Calculated properties

TlHgInBr6 (P312, No. 149); LAK (remark: doubtful: it includes the strain energy of another functional's geometry); heat of formation: -1.01 eV/atom
TaWMo4RuIr (Pmm2, No. 25); vdW-DF3-opt1; heat of formation: -0.08 eV/atom
ZrTeSe (Cm, No. 8); HSE06; heat of formation: -1.16 eV/atom
TiPt4 (Imma, No. 74); r2SCAN; heat of formation: -0.70 eV/atom
Y4NiRu3Ga (Cm, No. 8); HSE06 (remark: doubtful: it includes the strain energy of another functional's geometry); heat of formation: -0.48 eV/atom
CdZn4S3Te2 (Imm2, No. 44); MACE-MPA-0+D3(BJ) (machine-learned potential); heat of formation: -0.59 eV/atom
SrScCuSeTe2 (Cmcm); PBEsol; heat of formation: -1.24 eV/atom
Co3Ni3Cu4 (P3m1); LDA (remark: doubtful: it includes the strain energy of another functional's geometry); heat of formation: 0.04 eV/atom
Y2PtAs2 (P63mc); r2SCAN-L (remark: doubtful: it includes the strain energy of another functional's geometry); heat of formation: -1.40 eV/atom
La3GeS2 (P-3m1, No. 164); r2SCAN; heat of formation: -1.96 eV/atom
Cu2CdSnSeTe3 (Cm, No. 8); PBEsol; heat of formation: -0.20 eV/atom
TaPtSe2Te2 (Pm, No. 6), free-standing 2D crystal, 1 ML; r2SCAN+D3(BJ); heat of formation: -0.37 eV/atom